Computed values

According to PBEsol, Ti2Ge3C5 (P3m1, trigonal) has a bulk modulus B0 of 176 GPa.